Computed values

Task: estimate the ωB97M-V without VV10//ωB97X-D3(BJ) result for gaseous W(O)Et4 (name: tetraethyloxotungsten) (remark: not checked against measurements).
Answer: isotropic static electronic polarizability 22.6 Å^3